{"compound": "AgBSe2(110) surface", "space_group": "I-42d", "system": "film 6.0 angstroms in thickness", "method": "hybrid DFT (HSE06)", "calculated smallest valence-to-conduction band gap at the same k-point [eV]": 2.544}
{"compound": "TiPd", "system": "(010) film, about 11 Å thick (on the ordered crystal's own axes), with Au for the outermost Pd", "method": "hybrid DFT (HSE06)", "work function φ [eV]": 4.64}
{"compound": "wolframite-type MoNiO4", "space_group": "P2/c", "system": "rhenium substituting for molybdenum (Re(Mo)), 1 out of 4", "method": "DFT (PBEsol)", "remark": "not the ground state", "total spin magnetic moment of the cell [Bohr magnetons]": 7, "largest on-site spin moment [Bohr magnetons]": 1.399}
{"compound": "AlPdSrBa", "space_group": "R3m", "system": "neutral palladium monovacancy (V(Pd)), 28-atom supercell", "method": "DFT (PBEsol)", "electronic DOS in a window of about ±0.4 eV centered on the Fermi energy [states/eV per atom]": 0.929}
{"compound": "MnWVTi", "space_group": "F-43m", "system": "chromium substituting for manganese (Cr(Mn)), 1 out of 8", "method": "DFT (r2SCAN)", "electronic DOS in a window of about ±0.4 eV centered on the Fermi energy [states/eV per atom]": 1.108}
{"compound": "WTi3Ge4Si4", "space_group": "P2", "system": "hafnium substituting for titanium (Hf(Ti)) (next to 6 Ge, 4 Si, 2 Ti and 2 W), 1 out of 6", "method": "hybrid DFT (HSE06)", "electronic DOS in a window of about ±0.4 eV centered on the Fermi energy [states/eV per atom]": 0.287}
{"compound": "Zr3Sn", "space_group": "Pm-3m", "system": "In substituting for Sn, 1 in 8", "method": "DFT (PBEsol)", "substitution energy [eV]": 0.52}
{"compound": "Ga3ZnCa(100) surface", "space_group": "I-4m2", "system": "film 8.3 angstroms in thickness", "method": "hybrid DFT (HSE06)", "calculated bandgap [eV]": 0.00}
{"compound": "Sr2Pt2Al3", "space_group": "C2/m", "method": "hybrid DFT (HSE06)", "remark": "doubtful: it includes the strain energy of another functional's geometry", "E_form [eV per atom]": -0.91}
{"compound": "NdBi2O4I", "space_group": "P4/mmm", "method": "HSE12s", "largest on-site spin moment [Bohr magnetons]": 2.849}
{"compound": "GaTi2N(10-10) surface", "space_group": "P63/mmc", "system": "film 7.7 angstroms in thickness", "method": "DFT (r2SCAN)", "surface formation energy [J/m²]": 2.61}
{"compound": "TiSnAu2Te4", "space_group": "Fmm2", "method": "DFT (r2SCAN)", "cell parameter a [Å]": 8.950, "lattice parameter b [Å]": 9.595, "lattice parameter c [Å]": 12.22, "ρ [g cm⁻³]": 6.780, "average nearest-neighbor distance [Å]": 2.699, "mean separation ⟨d⟩ between gold and its 4 closest neighbors [Å]": 2.762}
{"compound": "Co3Ir4Ru(110) surface", "space_group": "P4/mmm", "system": "film 5.6 angstroms in thickness", "method": "vdW-DF-cx", "electronic DOS in a window of about ±0.2 eV centered on the Fermi energy [states/eV per atom]": 1.849, "spin polarization near EF [%]": -17.16, "largest on-site spin moment [Bohr magnetons]": 1.476}
{"compound": "ThCuPO", "space_group": "P4/nmm", "system": "(101) surface, 10.5 Å film", "method": "DFT (PBEsol)", "work function φ [eV]": 4.03}
{"compound": "Zr6VGa2", "system": "(10-10) film, about 13 Å thick (on the ordered crystal's own axes), with Al for the outermost Ga", "method": "DFT (PBEsol)", "average nearest-neighbor distance [Å]": 2.767, "out-of-plane distance between the outermost atoms [Å]": 11.25, "separation between a replacement atom and the closest atom in the rest of the thin film [Å]": 2.867}
{"compound": "In4Pt(101) surface", "space_group": "P4/nbm", "system": "film 8.5 angstroms in thickness", "method": "hybrid DFT (HSE06)", "work function φ [eV]": 4.20}
{"compound": "Ge7Si3C4", "space_group": "Cm", "system": "neutral carbon monovacancy (V(C)) (site 3 of 4), 42-atom supercell", "method": "hybrid DFT (HSE06)", "electronic DOS in a window of about ±0.4 eV centered on the Fermi energy [states/eV per atom]": 0.198}
{"compound": "Nb15Ta", "space_group": "Cmmm", "system": "neutral antisite tantalum on the niobium sublattice (Ta(Nb)) (site 2 of 7), 32-atom supercell", "method": "r2SCAN+SOC", "electronic DOS in a window of about ±0.4 eV centered on the Fermi energy [states/eV per atom]": 1.383}
{"compound": "Al2NiTi", "space_group": "P4/mmm", "system": "neutral aluminum monovacancy (V(Al)), vs. pure elements, 32 atoms/cell", "method": "DFT (PBEsol)", "defect formation energy [eV]": 3.09}
{"compound": "IrRuLaP2(100) surface", "space_group": "P4/nmm", "system": "film 6.3 angstroms in thickness", "method": "r2SCAN+SOC", "work function φ [eV]": 3.79}
{"compound": "Fe3Ge", "space_group": "Fm-3m", "system": "Sn substituting for Fe (next to 4 Fe and 4 Ge), 1 in 24", "method": "r2SCAN+rVV10", "remark": "doubtful: it includes the strain energy of another functional's geometry", "substitution energy [eV]": 1.71}
{"compound": "La2Pd6Sn", "space_group": "P-3m1", "system": "(10-11) surface, 3.9 Å film", "method": "DFT (r2SCAN)", "work function φ [eV]": 3.05}
{"compound": "Al3Ni2PdHf3", "space_group": "P-62m", "method": "DFT (r2SCAN)", "calculated bandgap [eV]": 0.00}
{"compound": "Ni4PdIrGe4Si2", "space_group": "I4mm", "method": "DFT (r2SCAN)", "E_form [eV per atom]": -0.15}